First-principles data

r2SCAN+U gives Li4CoPoO6 in C2 a distance to the next valence band of its spin of 0.16 eV.
DFT (r2SCAN) gives Li2SrRu2O7 in I4/mmm a distance to the next valence band of its spin of 0.00 eV.
DFT (r2SCAN) predicts that Tl2MgPu3O12 in C2/m has a distance to the next valence band of its spin of 0.37 eV.
DFT (r2SCAN) predicts that Rb2CmF6 in P-62m has a distance to the next valence band of its spin of 0.00 eV and a distance to the valence top of the other spin of 0.22 eV.
r2SCAN+U+rVV10 gives Cs2TiI4 in Fmmm a distance to the next valence band of its spin of 0.02 eV.
r2SCAN+rVV10 predicts that KAgIBr6 in P1 has a distance to the next valence band of its spin of 0.42 eV.
r2SCAN+rVV10 predicts that Ba4PuS6 in R-3c has a distance to the next valence band of its spin of 0.12 eV.
r2SCAN+rVV10 predicts that TlBaUSe4 in I4mm has a distance to the next valence band of its spin of 0.15 eV.
r2SCAN+rVV10 predicts that LiTlUSe3 in Cmcm has a distance to the next valence band of its spin of 0.00 eV.
r2SCAN+U predicts that monoclinic Na2Co2TeO6 has a distance to the next valence band of its spin of 0.06 eV.
DFT (r2SCAN) gives Sm2FeN3 in Immm a distance to the next valence band of its spin of 0.05 eV.
r2SCAN+U predicts that TlVF4 in P21/m has a distance to the next valence band of its spin of 0.00 eV.
r2SCAN+U predicts that FrMgNiF6 in Imma has a distance to the next valence band of its spin of 0.00 eV.
DFT (r2SCAN) predicts that Ca3Gd4O9 in R3 has a distance to the next valence band of its spin of 0.01 eV.
DFT (r2SCAN) gives NiInCr4Se8 in F-43m a distance to the next valence band of its spin of 0.00 eV.
r2SCAN+U predicts that Tl3CaNi2F9 in P-3m1 has a distance to the next valence band of its spin of 0.11 eV.